Compound  Symmetry  Method  Result
PdBaF5  P-1  DFT-HSE06  ion-clamped dielectric constant 2.94; refractive index n 1.71; birefringence Δn 0.227; sub-bandgap reflectance 0.069; electronic polarizability volume 9.73 Å³ per formula unit
CaMnSe2O8  I-4m2  r2SCAN+U and HSE06  ion-clamped dielectric constant 2.98; ionic dielectric constant ε_ion 7.31; refractive index n 1.73; birefringence Δn 0.097; sub-bandgap reflectance 0.071; electronic polarizability volume 14.8 Å³ per formula unit